First-principles data

[r²SCAN+rVV10] orthorhombic Cs₂MnSe₂ [Ibam]: phonon free energy at 50 K = 17 meV/atom, phonon free energy at 100 K = 8 meV/atom, phonon free energy at 200 K = -24 meV/atom, phonon free energy at 298 K = -68 meV/atom, phonon free energy at 600 K = -248 meV/atom, phonon free energy at 1000 K = -545 meV/atom